Within SevenNet-l3i5+D3(BJ) (machine-learned potential), Ge6H16O4P2 (space group P-1, no. 2) is found to have a lowest optical phonon at the zone centre (negative if imaginary) of 43.88 cm⁻¹. LiScNbCoCu2Al3 (space group Pm) was studied in PET-OMat-S (machine-learned potential), where its lowest optical phonon at the zone centre (negative if imaginary) equals 122.4 cm⁻¹.